Calculations on the reaction MoCl5 → MoCl4* + Cl* at a full inhibitor layer of phenol (bound by phenol → C6H5O* + ½ H2; 2.7 per nm²) on clean W(110) (1.48 nm² of surface per supercell) with optB88-vdW//r²SCAN+rVV10 (remark: not checked against measurements; a higher saddle may lie on the way; the inhibitors move aside, over an unknown barrier) yield a transition-state level, with the zero of energy at the separated reactants of -0.35 eV, an energy barrier with respect to the adsorbed state of 1.55 eV and an ETS(inhibited) − ETS(uninhibited), each at its best site of 5.65 eV.